sapphire (aluminum(III) oxide), substitutional C on the Al site, charge 0, spin 1/2, about C3 symmetry, nucleus: Al with 6 O at 1.83 to 2.12 Å, 3.17 Å from the atom with the most spin, mean of 3 alike | hybrid DFT (HSE06) (remark: the isotropic part lacks core polarization) | smallest-magnitude principal value of the ²⁷Al hyperfine tensor 12.2 MHz | intermediate-magnitude principal value of the ²⁷Al hyperfine tensor 12.3 MHz | aluminum-27 A-tensor principal value with the largest magnitude 16.6 MHz